Simulation summary

[rev-vdW-DF2] trigonal TiWVC3 (#156): DOS near E_F (about ±0.2 eV) = 0.479 states/eV per atom
[LDA] tetragonal LaPt2Al2B (#123): DOS near E_F (about ±0.2 eV) = 0.574 states/eV per atom
[HSE03+SOC] orthorhombic Ti4N3O (#65), on the lattice of Zr4N3O: DOS near E_F (about ±0.2 eV) = 0.366 states/eV per atom
[PBEsol] cubic ScZrNi2 (#225): DOS near E_F (about ±0.2 eV) = 0.877 states/eV per atom, avg. Fermi velocity v_F = 3.801 10⁵ m/s, G_VRH = 44.23 GPa, E_Hill = 119.6 GPa, C11 = 189.8 GPa, C12 = 107.8 GPa
[MS2] orthorhombic Nb3B4 (#71): DOS near E_F (about ±0.2 eV) = 0.301 states/eV per atom
[WC] TiFe2Sn (Fm-3m), on the lattice of TiRu2Sn (remark: doubtful): DOS near E_F (about ±0.2 eV) = 1.228 states/eV per atom, avg. Fermi velocity v_F = 2.193 10⁵ m/s, near-E_F spin polarization = -36.85 %, maximum atom-resolved spin moment = 1.614 μ_B
[TM] orthorhombic ScInGaAl (#47): DOS near E_F (about ±0.2 eV) = 0.415 states/eV per atom
[PBEsol+SOC] LaMn2Ga2 (I4/mmm) (remark: not the ground state): DOS near E_F (about ±0.2 eV) = 1.016 states/eV per atom, maximum atom-resolved spin moment = 3.381 μ_B, max. abs. orbital moment on a single atom = 0.004 μ_B
[LDA] orthorhombic NbMo4Si (#38), +2% uniaxial strain along [001], other dimensions held: DOS near E_F (about ±0.2 eV) = 0.843 states/eV per atom
[r2SCAN] Sc2TiS4 (Cmmm) (remark: doubtful: a missing or small moment may come from starting with too little spin, or none): DOS near E_F (about ±0.2 eV) = 0.661 states/eV per atom
[mBEEF] orthorhombic ScPt2In (#63): DOS near E_F (about ±0.2 eV) = 0.449 states/eV per atom
[PBEsol] hexagonal Pd3Zn (#187), on the lattice of Cu3Zn: DOS near E_F (about ±0.2 eV) = 0.720 states/eV per atom, avg. Fermi velocity v_F = 4.822 10⁵ m/s, Drude plasma energy ħω_p averaged over directions = 7.434 eV, bare in-plane plasma frequency ω_p,ab = 7.896 eV, c-axis Drude plasma frequency = 6.411 eV, direction-averaged resistivity scaling figure of merit (ρ_0λ) = 6.507 10⁻¹⁶ Ω m²